Task: estimate the DFT (LDA) result for trigonal NbVBr6 [P-31m] (lattice fixed to that of NbVI6).
Answer: maximum atom-resolved spin moment 1.912 μB

Q: What does DFT-r2SCAN give for rhombohedral Ba2SnI6 [R-3m] (lattice fixed to that of Sr2SnI6)?
A: The m_e* is 0.43 m_0.

Task: estimate the DFT-r2SCAN result for tetragonal Hf3Ru2Ni [I4/mmm] (I4/mmm configuration, 67% heteroatomic pairs).
Answer: electronic density of states near the Fermi level (within about 0.4 eV) 0.603 states/eV per atom and relative energy E_rel (reference: P4/mmm ordering) 15.40 meV atom⁻¹

Q: What does DFT-PBEsol give for hexagonal BaPt3Cu2 [P6/mmm] (+1.2% axial strain in the [0001] direction)?
A: The average volume per atom is 17.7 Å³/atom.

Q: What does DFT-HSE06 give for orthorhombic Nb5Ag3 [Cmm2]?
A: The electronic density of states near the Fermi level (within about 0.2 eV) is 0.675 states/eV per atom.

Task: estimate the DFT-HSE06 result for monoclinic K2AuCuSe2 [C2/m] ((010) in-plane biaxial strain of +0.75%).
Answer: calculated band gap 2.35 eV

Task: estimate the BLYP+D3 result for tetragonal Ba2LuO3F [P4/nmm].
Answer: calculated band gap 3.48 eV

Task: estimate the RPA@r2SCAN result for cubic cadmium polonide (CdPo) [F-43m].
Answer: enthalpy of formation -0.35 eV/atom